Computed values

HSE06 on r2SCAN geometries predicts that an O atom (bonded to 1 In, 1 Ga and 2 Zn; 2.92 Å from the defect) at interstitial H (charge -1; as H on metal; nearest metals In at 1.8 Å, In at 2.8 Å, Zn at 3.1 Å, Ga at 3.1 Å and Zn at 3.3 Å) in amorphous InGaZnO₄ cooled from the melt at 270 K/ps (remark: such values missed their lab check; a learned potential made the glass; usually not the lowest form at this charge) has a quadrupole coupling C_Q of ¹⁷O of 3.86 MHz.